Ru_6 cluster on low-cristobalite SiO2(101) with 4.9 single silanol groups per square nanometre, most stable structure located, not reacted with the substrate | rev-vdW-DF2 (remark: the same calculation in r2SCAN+rVV10 missed its lab check; may include a change of the surface itself; rests on an intact structure that is metastable against reacting with the surface) | Eb = [n E_adatom/slab − E_cluster/slab − (n − 1) E_slab]/n: 3.32 eV | binding energy of one atom to the rest of the adsorbed cluster, relative to an isolated adatom (positive if bound): 4.68 eV | ΔE per atom relative to bulk metal: 2.97 eV | cohesive energy per atom of the adsorbed cluster, including its bonding to the surface, vs. free atoms (positive = bound): 4.19 eV | E_frag (4 + 2 atoms, fragments adsorbed): 5.65 eV | E_frag (3 + 3 atoms, fragments adsorbed): 6.56 eV